cubic TiN (No. 225), brittle cleavage on a (100) plane containing an interstitial boron layer, 1 B per 4 primitive 2D cells (2.79 nm⁻²), neutral cell, cleavage plane between layers 2.12 Å apart, both faces expose Ti and N; r²SCAN; traction (at a rigid opening of 0.25 Å) 26.3 GPa; traction (at a rigid opening of 0.38 Å) 28.7 GPa; traction (at a rigid opening of 0.45 Å) 28.4 GPa; traction (at a rigid opening of 0.65 Å) 24.0 GPa; traction (at a rigid opening of 0.9 Å) 15.4 GPa; traction (at a rigid opening of 1.4 Å) 4.51 GPa